First-principles data

## MgCuS2 (No. 187)
PBE+D3 results
mean density of states in a window of roughly ±0.4 eV centred on EF: 0.463 states/eV per atom

## Al10MoW (No. 149)
DFT-r2SCAN results
mean density of states in a window of roughly ±0.4 eV centred on EF: 0.180 states/eV per atom

## Ti2CaS4 (No. 227)
DFT-PBEsol results
remark: doubtful
mean density of states in a window of roughly ±0.4 eV centred on EF: 0.757 states/eV per atom
spin polarization near the Fermi level: 69.10 %

## Al9WTa2 (No. 69)
DFT-PBEsol results
mean density of states in a window of roughly ±0.4 eV centred on EF: 0.291 states/eV per atom

## Na9Ga4 (Cmcm), +3% biaxial strain in the (001) plane, other dimensions held
DFT (LDA) results
remark: doubtful
mean density of states in a window of roughly ±0.4 eV centred on EF: 0.393 states/eV per atom

## MgVPCl (P4/mmm), -0.75% biaxial strain in the (001) plane
LDA (VWN) results
remark: doubtful
mean density of states in a window of roughly ±0.4 eV centred on EF: 0.742 states/eV per atom

## CaCl2-type VO2
DFT-PBEsol results
mean density of states in a window of roughly ±0.4 eV centred on EF: 0.550 states/eV per atom
spin polarization near the Fermi level: 68.71 %
highest spin magnetic moment among all atomic sites: 1.016 μB
structural energy difference relative to the C2/m form: 0.91 meV atom⁻¹

## Mn3C (No. 62)
DFT (LDA) results
mean density of states in a window of roughly ±0.4 eV centred on EF: 1.125 states/eV per atom

## ReWTaAsP2 (No. 8)
DFT-PBE results
mean density of states in a window of roughly ±0.4 eV centred on EF: 0.494 states/eV per atom

## RuIrCo (P3m1), at 6 GPa
DFT-PBEsol results
mean density of states in a window of roughly ±0.4 eV centred on EF: 1.183 states/eV per atom
highest spin magnetic moment among all atomic sites: 1.263 μB

## Ti2WTa4C7 (No. 8), -0.8% isotropic strain within the (001) plane
LAK results
remark: doubtful: the average over energy may be far from the value at the Fermi level itself, and can even change the other way
mean density of states in a window of roughly ±0.4 eV centred on EF: 0.287 states/eV per atom

## VTiNb2S8 (No. 8)
DFT-r2SCAN results
mean density of states in a window of roughly ±0.4 eV centred on EF: 0.368 states/eV per atom
spin polarization near the Fermi level: 34.32 %
highest spin magnetic moment among all atomic sites: 1.552 μB